{"compound": "InGa₂Se₄", "space_group": "P-42m, no. 111", "method": "PET-OMat-S (machine-learned potential)", "remark": "without LO-TO splitting", "highest zone-center phonon frequency [cm-1]": 241}
{"compound": "IrSF", "space_group": "P3m1, no. 156", "method": "rev-vdW-DF2", "remark": "without LO-TO splitting", "highest zone-center phonon frequency [cm-1]": 462}
{"compound": "Cd₂AlIn₃S₈", "space_group": "R-3m, no. 166", "method": "DFT (PBEsol)", "remark": "without LO-TO splitting", "highest zone-center phonon frequency [cm-1]": 361}
{"compound": "Fe2Ni7", "space_group": "P-62m", "method": "PET-OMat-S (machine-learned potential)", "remark": "without LO-TO splitting", "highest zone-center phonon frequency [cm-1]": 290}
{"compound": "CaGeAs₂O₈", "space_group": "C2/m, no. 12", "method": "DFT (PBEsol)", "remark": "without LO-TO splitting", "highest zone-center phonon frequency [cm-1]": 927}
{"compound": "WZnSi₂", "space_group": "I-4m2, no. 119", "method": "DFT (r2SCAN)", "remark": "without LO-TO splitting", "highest zone-center phonon frequency [cm-1]": 288}
{"compound": "Mg₄S₂SeTe", "space_group": "P3m1, no. 156", "method": "MACE-MPA-0 (machine-learned potential)", "remark": "without LO-TO splitting", "highest zone-center phonon frequency [cm-1]": 350}
{"compound": "Mg2SnCdTe4", "space_group": "C2/m", "method": "DFT (PBEsol)", "remark": "without LO-TO splitting", "highest zone-center phonon frequency [cm-1]": 210}